compound; case; method; remark; transition-state Bader charge of the reacting O atom [e]; transition-state Bader charge of the reacting H atom [e]; transition-state Bader charge of the reacting Ru atom [e]; transition-state Bader charge of the reacting C atom [e]
amorphous SiO2 surface with an OH density of 4.1 nm⁻²; "reaction O-H* + Ru(tmm)(CO)3 → O-Ru(CO)3(tmm·H)* (Ru(tmm)(CO)3 = tricarbonyl(trimethylenemethane)ruthenium) at a full inhibitor layer of 1,2,4-triazole (bound by triazole + OH* → C2H2N3* + H2O; 3.4 per nm²), less one molecule per cell,, 1.45 nm² supercell"; r2SCAN+rVV10; "one patch of a glass that a learned potential made; the slab has a lower form"; -1.53; 0.31; 0.96; -0.22